We ran DFT (PBEsol) on Ba<sub>2</sub>SrAs<sub>2</sub> [P-3m1] and found that its lowest zone-center optical phonon frequency (negative if imaginary) is 70.23 cm-1.
We ran PET-OMAD-S (machine-learned potential) on discandium trisulfide (Sc<sub>2</sub>S<sub>3</sub>) [Immm] (at the lattice parameters of Sc<sub>2</sub>Se<sub>3</sub>) and found that its lowest zone-center optical phonon frequency (negative if imaginary) is 85.12 cm-1.
We ran r2SCAN meta-GGA on InCdGaF<sub>6</sub> [P312] and found that its lowest zone-center optical phonon frequency (negative if imaginary) is 49.18 cm-1, its average ε<sub>∞</sub> is 2.638, its static refractive index n(0) averaged over directions is 1.624 and its extraordinary minus ordinary refractive index is -0.001.
When CaMnTe<sub>2</sub>O<sub>8</sub> [C2/m] is calculated with DFT (PBEsol) (remark: doubtful: two programs disagree under PBEsol), the lowest zone-center optical phonon frequency (negative if imaginary) is 88.28 cm-1.